Na4Sm3TmS8 (space group R-3m) by DFT-r2SCAN → electron DOS mass m$_{de}$ 0.71 mₑ, effective density of states in the conduction band at 300 K 1.5e+19 cm^-3, CB1–CB2 separation 0.04 eV, m$_h$ 1.2 mₑ, hole DOS mass m$_{dh}$ 2.6 mₑ, N$_v$ at 300 K 1.1e+20 cm^-3